Simulation summary

We ran r2SCAN on Pt3Cr2 (I4/mmm, No. 139) (in the V2Pt3 lattice) and found that its electronic DOS in a window of about ±0.2 eV centered on the Fermi energy is 1.096 states/eV per atom, its spin polarisation of the electronic states near the Fermi level is 56.61 % and its largest atomic spin magnetic moment is 2.908 Bohr magnetons.